Calculated properties

We ran HSE06 on tetragonal Ge1 Pt3 (space group I4/mcm) and found that its DOS within ~0.4 eV of E<sub>F</sub> is 0.235 states/eV per atom.
We ran TASK on Sb incorporated on the As sublattice (Sb<sub>As</sub>) in trigonal As1 B2 In1 P2 (space group P3m1) (1 in every 4 substituted) and found that its DOS within ~0.4 eV of E<sub>F</sub> is 0.071 states/eV per atom.